* clean (0001) surface of ruthenium, reaction Ru(EtCp)2 → C14H17Ru* + H* (by C-H scission; Ru(EtCp)2 = bis(ethylcyclopentadienyl)ruthenium) at a full inhibitor layer of butanal (bound by butanal → C4H7O* + ½ H2; 3.8 per nm²), surface cell area 1.57 nm², p = 10 Pa: transition-state theory on r2SCAN+rVV10 (remark: not checked against measurements; assumes that the H is carried off; the inhibitors move aside, over an unknown barrier; with estimated vibrations) log10 of net reaction events per site per second at 150 °C, disregarding competing reactions -8.2, log10 of net reaction events per site per second at 250 °C, disregarding competing reactions -7.0, log10 of net reaction events per site per second at 350 °C, disregarding competing reactions -6.1
* one Ru atom on free-standing monolayer 1H-MoSe2 with O in place of one Se of the upper face: r2SCAN+rVV10 (remark: not checked against measurements; assumes that the spin changes freely) permeation barrier across the sheet, referenced to the lowest-energy site 1.56 eV
* cubic In2O3, oxygen interstitial, charge 0, C1 symmetry, local vibrational mode: the only one, mainly a stretch of O-O: PBEsol at r2SCAN's lattice (remark: its lab check passed, but had no case like this) harmonic vibrational frequency 908 cm⁻¹
* vapor-phase elimination of atomic H from BH2 to give BH: CCSD(T)//ωB97X-D3(BJ) (remark: not checked against measurements) 0 K bond dissociation energy 3.39 eV
* low-density a-InGaZnO4 (ρ = 5.24 g/cm³), Zn atom (bonded to 4 O; 2.52 Å from the defect) at interstitial H (charge +1; as a hydroxyl; nearest metals Zn at 2.5 Å, Zn at 2.5 Å, In at 2.8 Å, In at 2.8 Å and Ga at 2.9 Å): LAK on r2SCAN geometries (remark: such values missed their lab check; a learned potential made the glass; includes a lasting rearrangement of the glass) ⁶⁷Zn quadrupolar coupling constant C_Q 29.1 MHz
* shorted FeCAP made of (001)-oriented Pca21 Hf0.5Zr0.5O2 and Mo(110) electrodes, 8 cation layers thick, ordered alloy, bcc Mo strained to match the film, abrupt interfaces, single domain, polarization relative to cubic fluorite, 1/2 extra F per outermost cation at the top interface, P pointing toward that interface: r2SCAN+rVV10 (remark: not checked against measurements) fraction of the bulk out-of-plane polarization retained at the center of the film 104 %
* H-passivated Si(001)-(2×1) with one P atom immediately below the reaction site, reaction Ge2H6(g) + H* → GeH3* + GeH4(g) (exchange with a surface group; the two bonds swap partners) at a surface Si atom, surface supercell of 2.36 nm²: RPBE//r2SCAN+rVV10 (remark: not checked against measurements; a lower path may exist; its electronic state is in doubt) activation barrier relative to the adsorbed state 1.81 eV, ETS relative to separated reactants 2.18 eV, ΔE‡_rev (adsorbed products) 1.89 eV, overall kinetic barrier for reaction and desorption (largest cumulative climb between any state and a later one) 2.18 eV
* monoclinic ZrO2, osmium substitutional on zirconium, net magnetization 1 μB (q = -1), 0 μB (q = -2): r²SCAN (remark: the host also self-traps holes; such energies were too low in their lab check) Eem^vert (h⁺ capture, initial q = -2) 2.62 eV
* gas-phase reaction PtI4 → PtI3 + I: ωB97M-V//PBE0-D3(BJ) (remark: not checked against measurements; spin-contaminated; the program warned about an electronic state; a species has a lower, rearranged form) enthalpy of bond dissociation at 298 K 123.8 kJ/mol, ΔG (298 K, 1 bar) 83 kJ/mol, ΔG (500 K, 1 bar) 54 kJ/mol, ΔG (700 K, 1 bar) 25 kJ/mol
* reaction Ge(SiH3)4(g) + e⁻ → Ge(SiH3)3⁺(g) + SiH3(g) + 2e⁻: ωB97M-V//ωB97X-D3(BJ) (remark: not checked against measurements) Eth (thermochemical, 0 K) 10.01 eV
* clean (110) surface of tungsten, reaction Ta(NMe2)5 → Ta(NMe2)4* + NMe2* (Ta(NMe2)5 = pentakis(dimethylamido)tantalum) at a full inhibitor layer of (dimethylamino)trimethylsilane (bound by SiMe3(NMe2) → SiC5H14N* + ½ H2; 2.0 per nm²), less one molecule per cell,, supercell area of 1.48 nm²: r2SCAN+rVV10 (remark: not checked against measurements; the top may be a constrained point on the way into the layer) ETS relative to the separated reactants -0.28 eV, inhibitor-induced shift in transition-state energy (inhibited minus uninhibited surface, each at its best site) 2.27 eV
* Co_2 on Si(111):CH3, one CH3 per outermost Si atom, lowest-energy structure found, unreacted with the surface: r2SCAN+rVV10 (remark: this method missed its lab check; may include a change of the surface itself; an atom lies within the surface; a much lower form may have been missed; the flat form isn't level; the reference is hcp Co, though this method puts fcc lower) energy per metal atom referenced to the bulk phase of the metal 1.44 eV